{"formula": "wurtzite ZnO", "case": "substitutional Pt on the Zn site", "xc": "DD-RSH-CAM", "remark": "spin-orbit coupling matters here, and is left out; less sure for a partly filled d or f shell; the host's gap may be too wide", "transition level above valence band (0/-1) [eV]": 3.51, "transition level below conduction band (0/-1) [eV]": 0.43}